ferroelectric orthorhombic ZrO₂ (space group Pca21) with 3.12% of the anion sites occupied by N and 3.12% by Cl, no applied stress, Zr₃₂O₆₀N₂Cl₂ supercell, polarization reversed uniformly by way of the tetragonal phase / r²SCAN (remark: the same calculation in r2SCAN+rVV10 missed its lab check; real films switch at far lower fields) / theoretical intrinsic coercivity from the steepest slope of the polarization-reversal path, forward 9.9 MV/cm / backward intrinsic coercive field (maximum-slope estimate from the switching path) 10.5 MV/cm
regular Si-Si bond near the SiO₂/Si(001) interface with an N atom added, a-SiO₂ side of interface 2, d = 0.2 Å / TASK (remark: one site in one model; shallow levels aren't counted; the defect moves or rebonds away from this site; its rebonding leaves an atom further out short of a bond) / ground-state charge state in the p-type limit (EF at the Si VBM) 1 e / equilibrium defect charge for the Fermi level at EC of Si -1 e
unsupported 5-cation-layer (111) slab cleaved from ferroelectric o-ZrO₂ (Pca21), peroxide-type oxygen adsorption on both sides, 4 O per side per 46 Å² cell, polar c-axis / r2SCAN+rVV10 (remark: not checked against measurements) / mean bond length of peroxide O bound to 1 cation (at the polarization's positive face) 2.03 Å / mean Bader charge of peroxide O bound to 1 cation (at the polarization's positive face) -0.53 e
Ni2Al3 (P-3m1), Nb migration by the vacancy mechanism, on Al's site, paired with a vacancy of Al, rich limits set by the pure elements or spontaneous vacancies, ignoring other compounds / r²SCAN (remark: this method missed its lab check; a structure wasn't relaxed in its final electronic state; an upper bound; diffusion in real samples may be far faster) / Ea for diffusion, equilibrium cv, Ni-rich 2.74 eV / Ea for diffusion, equilibrium cv, Al-rich 3.80 eV